Computed values

## Sn$_{4}$S$_{5}$TeSe$_{2}$ [Pm, #6]
PET-OMAD-S (machine-learned potential) results
remark: doubtful: it includes the strain energy of another functional's geometry
Sn$_{4}$S$_{5}$Se$_{3}$–Sn$_{4}$S$_{5}$Te$_{3}$ mixing energy (Pm endmembers as reference): 1.877 meV per atom